First-principles data

At the PBEsol level, a neutral Au vacancy (next to 2 Au, 8 Pd and 2 Sc) in Sc2Pd5Au5 (C2/m) (36-atom cell, from the pure elements) shows an E_form of 1.82 eV.
According to r2SCAN, a neutral Al vacancy (next to 4 N) in Al5N4As (Cm) (30-atom cell, from the pure elements) has an E_form of 5.87 eV.